First-principles data

| formula | symmetry | system | method | remark | result |
|---|---|---|---|---|---|
| BaSnO3 | Pm-3m | cubic perovskite structure, in tension along [100], other stresses relaxed | r²SCAN | past the first instability in r2SCAN | distance between the Sn-O neighbours that the load stretches most (at 7.5% tensile strain) 2.222 Å; distance between the Sn-O neighbours that the load stretches most (at 10% tensile strain) 2.273 Å; distance between the Sn-O neighbours that the load stretches most (at 12.5% tensile strain) 2.325 Å; distance between the Sn-O neighbours that the load stretches most (at 15% tensile strain) 2.376 Å; distance between the Sn-O neighbours that the load stretches most (at 17.5% tensile strain) 2.428 Å; distance between the Sn-O neighbours that the load stretches most (at 20% tensile strain) 2.480 Å |
| reaction CH4* → CH3* + H* on Si-terminated tetragonal MoSi2(112) precovered with 6.5 CH3 per nm² | - | in-plane cell area 1.24 nm² | RPBE//rev-vdW-DF2 | the surface itself rearranges; the layer rearranges into a higher form than its reference, and a lower one may exist; an adsorbed state may be short-lived; the layer has a lower arrangement that the search missed; may include a further rebuilding of the surface | reverse activation barrier from the separately adsorbed products 1.16 eV |